Calculated properties

HfO2 in Pca21, Sc on Hf's site, charge 0, spin 1/2, about C1 symmetry, nucleus: O with 1 Sc at 2.16 Å and 2 Hf at 2.24 to 2.25 Å, with the most spin | DD-PBE0 on HSE06 geometries (remark: a lower, rearranged state exists; the electron may be partly the host's own) | isotropic ¹⁷O hyperfine coupling a -43.8 MHz | axial ¹⁷O hyperfine coupling b (A∥ = a + 2b) -120 MHz | quadrupole coupling eQVzz/h of ¹⁷O -13.6 MHz | net spin on the atom (in its Voronoi cell) 0.799 electrons
intermediate in the aqueous oxidation of the Si-Si bond of Si(OH)3-Si(GeH3)3 (a cluster model of SiGe) by HO2⁻, 3 further explicit waters, etchant at 1 mol/L, multistep oxidation; at this point: adduct | ωB97M-V/SMD//B3LYP-D4 | Si-Si Wiberg bond order (bond to the leaving group) 0.78 | intrinsic atomic orbital charge on the central Si 1.56 e | intrinsic atomic orbital charge on the leaving Si -0.13 e
CF_ads on platinum (111) | optB88-vdW//rev-vdW-DF2 (remark: the same calculation in rev-vdW-DF2 missed its lab check) | formation energy (against CH4(g), HF(g) and H2(g)) 1.19 eV
α-cristobalite SiO2(101) with 4.9 single silanols per nm², reaction O-SiH2(SiH3)* + O3 → O-SiH(SiH3)(OOOH)* (oxidant's insertion; following O-H* + Si3H8 → O-SiH2(SiH3)* + SiH4; the grafted Si is bonded to one O of the surface), 1.63 nm² cell | HSE06-D3(BJ)//r2SCAN+rVV10 (remark: not checked against measurements; one determinant describes ozone poorly) | activation barrier (from the adsorbed state) 0.33 eV | transition-state energy (relative to the separated reactants) 0.06 eV | reverse barrier 3.74 eV | overall barrier (largest rise from any state to a later one) 0.33 eV
sixfold-coordinated site on GaF$_{3}$(01$\bar{1}$2), reaction Ga* + 3 F* + 2 CH3OH(g) → Ga vacancy + GaF(OCH3)2(g) + 2 HF(g) at a top Ga atom (originally bonded to 6 F), 2.01 nm² surface cell | RPBE//r2SCAN+rVV10 (remark: r2SCAN+rVV10 missed its lab check on which materials etch) | overall reaction energy per atom removed 2.63 eV
amorphous indium gallium oxide with an atomic In:Ga ratio of 3:1, O atom (bonded to 3 In and 1 Ga; 3.46 Å from the defect) at interstitial H (charge -1; as a hydroxyl; nearest metals In at 2.5 Å, In at 2.6 Å, In at 2.8 Å, In at 3.0 Å and In at 3.3 Å) | r²SCAN (remark: not checked against measurements; a learned potential made the glass; it may ionize in a larger cell; metals trap two of the electrons, and in HSE06 such forms are almost never as stable as charge +1; without the cell's charged background, about 0.2 eV higher per unit of positive charge; with the core hole its sign may differ) | initial-state O 1s binding-energy shift (relative to its element's mean in the defect-free film) 1.19 eV | initial-state O 1s binding-energy shift (relative to the same atom without the defect) 0.23 eV
aluminum interstitial in amorphous La$_{2}$Hf$_{2}$O$_{7}$, in charge state +3, mean value across supercells | DD-PBE0 on r2SCAN geometries (remark: not checked against measurements; a learned potential made the glass; a lower path may be missing) | barrier to migrate 10 Å from its lowest site 3.02 eV
pristine molybdenum (110) substrate, surface Mo atom (bonded to 10 Mo, and to O and C of the adsorbate; level with the adsorbate-free surface's top heavy atom; one of 4 alike) beside intact adsorbed dicobalt hexacarbonyl tert-butylacetylene, surface concentration Γ = 0.65 nm⁻² | r2SCAN ΔSCF on r2SCAN+rVV10 geometries (remark: its lab check passed, but had no case like this; partly dissociated, with a bond stretched by over 18%) | core-level Mo 3d5/2 binding energy (from the Fermi level, calibrated to one measured line) 227.84 eV | core-level Mo 3d5/2 binding-energy shift (relative to the substrate's own line) -0.06 eV | initial-state part of the Mo 3d5/2 shift (relative to the substrate's own line) 0.06 eV | final-state (screening) part of the Mo 3d5/2 shift (relative to the substrate's own line) -0.12 eV
4-atom In cluster on TiN(111) capped by 1 ML NH occupying the N sites of the following layer, energetically best mounded or standing shape | r2SCAN+rVV10 (remark: an idealized termination) | shortest In-In distance within the cluster 3.12 Å | shortest distance to a surface N atom 2.22 Å | net Bader charge on the cluster 2.36 e | net Hirshfeld spin moment on the cluster 0.0 μB | adhesion energy against the free cluster frozen in this shape (positive if bound) 2.41 eV
surface reaction Ir(CH$_{2}$CHCH$_{2}$)(CO)$_{3}$(ads) + O(ads) → Ir(CO)$_{3}$(ads) + CH$_{2}$CH(CH$_{2}$)O(ads) on Ir(111) bearing 7.4 preadsorbed O per nm², surface cell area 1.61 nm² | rev-vdW-DF2 (remark: the barrier may be far too high, as the path may not begin at the reactant's lowest pose; a lower path, on which other bonds change too, may exist; the barrier may be too low, as DFT didn't follow the whole path; a lower path may have been missed) | Ir-C distance in the transition state (breaking bond) 3.29 Å | C-O distance in the transition state (forming bond) 2.49 Å | magnitude of the transition state's imaginary frequency (rigid slab) 356 cm-1 | net Bader charge on the adsorbate in the transition state -0.70 e | zero-point correction to the forward barrier -0.17 eV
reaction Zr(CH3)Cp2Cl* + H* → ZrCp2Cl* + CH4* on Al-terminated D023-ZrAl3(110) | RPBE//rev-vdW-DF2 (remark: this method puts whole depositions too far uphill) | reaction energy (each species adsorbed separately) -0.73 eV
oxygen interstitial close to the amorphous HfO$_{2}$/amorphous SiO$_{2}$ interface, interface 2, 1.0 Å into a-HfO$_{2}$, bonds to 2 Hf + 1 O (q = +2) and to 2 Hf + 1 Si (q = -2) | HSE (remark: one site in one model; the defect moves or rebonds away from this site; this method missed its lab check) | isotropic O-17 hyperfine coupling of the atom with the most spin (charge state -1) -66.6 MHz
formation of Ge(OH)(ONH$_{2}$)(SiH$_{3}$)$_{2}$ and SiH$_{4}$ from NH$_{2}$OH and Ge(OH)(SiH$_{3}$)$_{3}$ in aqueous solution, 1 molar in pure water, molecules treated as undissociated, explicit solvent omitted | ωB97M-V/SMD//B3LYP-D4 (remark: checked against only a few measurements) | Gibbs energy of reaction at 25 °C -20.6 kJ/mol | electronic energy of reaction -15.9 kJ/mol
Al$_{2}$O$_{3}$/Ga-terminated GaAs(001), Ga atom (bonded to 1 O at 2.26 Å and 2 As at 2.58 to 2.65 Å; 0.0 Å from the defect's centre; 0.2 Å into the GaAs from the interface) at a Ga dangling bond (backed by two As and one O) (charge -1; 0.2 Å into the GaAs from the interface) in a stack | PBEsol ΔSCF on HSE06 geometries (remark: atoms' shifts narrowly missed their lab check; one small model of the interface; includes a wider rearrangement of the stack) | core-level Ga 2p binding-energy shift (relative to the same atom without the defect) -0.61 eV | initial-state part of the Ga 2p shift (relative to the same atom without the defect) -0.70 eV | final-state (screening) part of the Ga 2p shift (relative to the same atom without the defect) 0.09 eV
outward migration of boron at W(110), 1.8 B nm⁻², initial state: lowest-energy site 2.15–4.3 Å deep, final state: lowest-energy site ≤ 2.15 Å deep | RPBE on rescaled rev-vdW-DF2 geometries (remark: not checked against measurements) | overall barrier (without zero-point energy) 1.67 eV
aqueous cleavage of the Si-O bond of SiF-O at a corner of the cage Si4O6, whose other corners bear H (a cluster model of SiO2) by water (helped by H3PO4), 1 M etchant, 3 more waters treated explicitly, associative channel | ωB97M-V/C-PCM//B3LYP-D4 (remark: this method missed its lab check; the change with temperature is unreliable) | log10 of the Eyring rate per bond in s⁻¹ (80 °C, 1 mol/L of etchant) 3.4 | log10 of the Eyring rate per bond in s⁻¹ (160 °C, 1 mol/L of etchant) 3.1
a free-standing (001) film of 6 cation layers cut from polar orthorhombic (Pca21) ZrO2, polar axis c, 1×2 cell, with 2 × (OH⁻ added on the positive face and H⁺ added on the negative face), doped with 2 Dy for Zr and 1 O vacancy per 53 Å² cell, dopants in the outermost cation layer at the polarization's negative face | LDA on r2SCAN+rVV10 geometries (remark: not checked against measurements) | solution energy (taking up bixbyite Dy2O3 and giving off monoclinic ZrO2) -0.510 eV per Dy
4H-SiC in P63mc, Cl on C's site next to interstitial N, 4H polytype, charge -1, spin 1/2, on the hexagonal site of C, about Cs symmetry, nucleus: C with 4 Si at 1.86 to 1.90 Å, 2.91 Å from the atom with the most spin, mean of 2 alike | DD-PBE0 on HSE06 geometries | isotropic ¹³C hyperfine coupling a 19.6 MHz | axial ¹³C hyperfine coupling b (A∥ = a + 2b) 1.57 MHz | net spin on the atom (in its Voronoi cell) 0.028 electrons
polar orthorhombic (Pca21) Hf0.5Zr0.5O2 with Ti on 12.5% of the cation sites, (001) film at -2% biaxial strain, one quasi-random Hf14Zr14Ti4O64 cell, uniform polarization reversal with the polar and spacer layers swapping roles | r2SCAN+rVV10 | mean travel of the anions relative to the cations 0.613 Å | effective charge of an anion over its travel -2.04 e
gaseous Co(SiCl3)(CO)4, name: tetracarbonyl(trichlorosilyl)cobalt | binary-encounter-Bethe (BEB) theory on G0W0 levels//ωB97X-D3(BJ) (remark: not checked against measurements) | total electron-impact ionization cross section at 10 eV 0.104 Å² | total electron-impact ionization cross section at 12 eV 0.676 Å² | total electron-impact ionization cross section at 15 eV 2.72 Å² | total electron-impact ionization cross section at 20 eV 7.64 Å² | total electron-impact ionization cross section at 30 eV 16.1 Å² | total electron-impact ionization cross section at 50 eV 24.0 Å²
amorphous indium zinc oxide with an atomic In:Zn ratio of 1:1, O atom (bonded to 3 In and 1 Zn at 2.05 to 2.40 Å), no defects, quench #5 | LAK on r2SCAN geometries (remark: such values missed their lab check; a learned potential made the glass) | quadrupole coupling C_Q of ¹⁷O 3.54 MHz
Al-doped wurtzite CdS (P6₃mc) with Al on 1.39% of the Cd sites (2.8×10²⁰ cm⁻³), ordered neutral dopants, r2SCAN+rVV10 lattice parameters of the pristine host, spin-orbit coupling neglected | TASK on r2SCAN geometries (remark: the same calculation in HSE06 missed its lab check) | rise of the absorption edge (undoped host with as many electrons in rigid bands) 0.664 eV | optical effective mass (undoped host with as many electrons in rigid bands) 0.332 m_e | unscreened plasma energy (undoped host with as many electrons in rigid bands) 1.07 eV
wurtzite GaN, pair made of an arsenic dopant on a nitrogen site and a vacant nitrogen site, net spin moment: 1 μB for charge 0, 0 μB for charge -1 | r²SCAN | mass-weighted displacement ΔQ between the charge states (0/-1) 2.55 amu^½ Å | largest displacement of an atom between the charge states (0/-1) 0.17 Å
vacuum-separated Hf$_{0.5}$Zr$_{0.5}$O$_{2}$ (100) slab containing 6 cation planes and constructed from the non-centrosymmetric orthorhombic structure (space group Pca2_1), polarization along c, alternating Hf and Zr planes, 1 O per 26 Å² cell on each surface replaced by 2 Cl each | HSE06 on r2SCAN+rVV10 geometries (remark: not checked against measurements; the k-mesh can miss a band edge) | electron affinity (polarization's positive face) 3.81 eV
H-terminated Si(100)-(2×1) (one H per dimer atom), Cu atom (in C5HCuF6O2; bonded to 2 O, and to 3 Si of the surface) of the adsorbed product of the step Si-H* + Cu(hfac)2 → Si-Cu(hfac)* + Hhfac, surface concentration Γ = 0.85 nm⁻² | HSE06 ΔSCF on r2SCAN+rVV10 geometries (remark: not checked against measurements; the product may have lower forms; less sure for a transition metal in a compound) | core-level Cu 2p3/2 binding-energy shift (relative to Cu bonded to 2 O and 2 C in gaseous Cu(hfac)(vtms)) -2.16 eV
reaction 1/2 [RhCl(PF3)2]2(g) + 1/4 CH3OH(g) → Rh(s) + 2 PF3(g) + 1/4 CO(g) + HCl(g) | optB88-vdW//rev-vdW-DF2 (remark: this method missed its lab check, putting depositions too far uphill) | electronic reaction energy 1.50 eV | reaction free energy with each gas at 1 bar (200 °C) -0.60 eV | reaction free energy with each gas at 1 bar (300 °C) -0.98 eV | reaction free energy with each gas at 1 bar (400 °C) -1.36 eV
(001) surface of SnF$_{4}$, reaction Sn(tfac)3* + F* → Sn vacancy + SnF(tfac)3(g) (tfac = trifluoroacetylacetonate) at a top Sn atom (originally bonded to 6 F), 1.65 nm² surface cell | RPBE//r2SCAN+rVV10 (remark: not checked against measurements; a state may be metastable; crowded by its periodic images) | desorption energy of the etch product -0.39 eV
a free-standing (010) film of 2 cation layers cut from polar orthorhombic (Pca21) ZrO2, polar axis c, bare | one-shot HSE06 on r2SCAN+rVV10 orbitals and geometries (remark: not checked against measurements; it may have no barrier to the lower form; only metastable; the k-mesh can miss a band edge) | electron affinity (mean of both faces) 2.92 eV
Ni2Al3 in P-3m1, randomly placed interstitial O atoms, 12.0 per 100 lattice sites, begun near sites of Ni, with those atoms pushed between the sites instead | LDA on PBEsol geometries (remark: not fully relaxed) | density of states at the Fermi level 0.32 states/(eV atom)
SiH$_{2}$I$_{2}$* → SiH$_{2}$I* + I* on NiSi$_{2}$(111), Si-terminated, 5.2 CH$_{2}$CHCH$_{2}$ nm⁻² precoverage, surface cell area 1.15 nm² | r2SCAN+rVV10//rev-vdW-DF2 (remark: the same calculation in rev-vdW-DF2 missed its lab check on clean surfaces' barriers; the surface itself rearranges; the layer has a lower arrangement that the search missed; the barrier may be too high, as the path starts above the reactants' lowest state; the layer rearranges into a higher form than its reference, and a lower one may exist; the search may have missed a lower arrangement of the layer; only an estimate, as no saddle converged) | activation barrier from the adsorbed reactant 1.78 eV | reverse activation barrier from the separately adsorbed products 2.41 eV
an extra Rh atom in amorphous CaMgSi2O6, charge -1, mean over cells' lowest sites | r²SCAN (remark: a learned potential made the glass) | Bader charge of Rh -0.65 e | net spin moment 0.0 μB
hydroxylated α-Al2O3(0001), with 15.3 bridging OH per nm², band of the bend of OH bonded to two Al (mixed with the bend of OH bonded to two Al and Mo; the 2nd highest in wavenumber of 3 such; 5 modes per cell) at the reacting site after the step O-H* + O-MoF5* → (O)2MoF4* + HF (earlier: MoF6 binds at O-H and loses F as HF), 1.4 nm² cell | GGA-PBEsol (remark: not checked against measurements; the product may have lower forms; rough, from few k-points) | infrared intensity (per cell, summed over both in-plane directions) 810 km/mol